| formula | case | method | remark | vertical level above valence band of β-Ga2O3 (charge 0 to +1) [eV] | relaxation energy after the vertical transition from charge 0 to +1 [eV] | configuration-coordinate difference ΔQ between the +1 and 0 charge states [amu^½ Å] |
|---|---|---|---|---|---|---|
| oxygen vacancy (V_O) in the vicinity of the β-Ga₂O₃(2̄01)/amorphous Al₂O₃ interface | 3.1 Å into the amorphous Al2O3 from interface 1, at a site bonded to 3 Al | hybrid DFT (HSE06) | one site in one model; one charge is only metastable; this method missed its lab check; includes rebonding | 2.72 | 1.57 | 2.8 |